Calculated properties

Q: What does RPBE//r²SCAN+rVV10 give for the reaction Ni(CO)* + 2 Cl* → Ni vacancy + NiCl2(CO)(g) at a top Ni atom (originally bonded to 5 Cl) on NiCl2(10-14) slab (surface area of 1.44 nm² per cell) (remark: not checked against measurements; another spin state is close in energy)?
A: The etch product desorption energy is 1.12 eV.

Q: What does RPBE//r²SCAN+rVV10 give for the reaction AlBr3* → Al vacancy + AlBr3(g) at a top Al atom (originally bonded to 4 F and 2 O) on amorphous AlOF (a-AlOF) (1.39 nm² cell of a rebuilt version of the surface) (remark: not checked against measurements; a state may be metastable; one site of one small amorphous model)?
A: The etch product desorption energy is 1.16 eV.

Task: estimate the r²SCAN+rVV10 result for the reaction Mg(NH3)* + 2 F* → Mg vacancy + MgF2(NH3)(g) at a top Mg atom (originally bonded to 5 F) on MgF2(110) slab (surface area of 1.58 nm² per cell) (remark: not checked against measurements).
Answer: etch product desorption energy 6.34 eV

Task: estimate the HSE06-D3(BJ)//r²SCAN+rVV10 result for the reaction La(NH3)* + 3 F* → La vacancy + LaF3(NH3)(g) at a top La atom (originally bonded to 9 F) on LaF3(0001) slab (surface area of 1.33 nm² per cell) (remark: not checked against measurements).
Answer: etch product desorption energy 5.83 eV

Task: estimate the r²SCAN+rVV10 result for the reaction Zr(THF)* + 4 F* → Zr vacancy + ZrF4(THF)(g) at a top Zr atom (originally bonded to 6 F) on ZrF4(100) in the β phase (surface area of 1.54 nm² per cell) (remark: not checked against measurements).
Answer: etch product desorption energy 4.07 eV

Q: What does RPBE//r²SCAN+rVV10 give for the reaction Y(Me2amd)2* + F* → Y vacancy + YF(Me2amd)2(g) (Me2amd = N,N'-dimethylacetamidinate) at a top Y atom (originally bonded to 8 F) on YF3(010) (1.66 nm² cell) (remark: not checked against measurements; a state may be metastable)?
A: The etch product desorption energy is 0.46 eV.

Task: estimate the RPBE//r²SCAN+rVV10 result for the reaction HfCl3* + F* → Hf vacancy + HfFCl3(g) at a top Hf atom (originally bonded to 6 F) on amorphous HfOF2 (a-HfOF2) (surface area of 1.39 nm² per cell) (remark: not checked against measurements; one site of one small amorphous model).
Answer: etch product desorption energy -0.15 eV

Q: What does ωB97M-V//r²SCAN+rVV10 give for the reaction La(PMe3)* + 3 Cl* → La vacancy + LaCl3(PMe3)(g) at a top La atom (originally bonded to 8 Cl) on LaCl3(10-10) slab (surface area of 1.96 nm² per cell) (remark: not checked against measurements)?
A: The etch product desorption energy is 5.54 eV.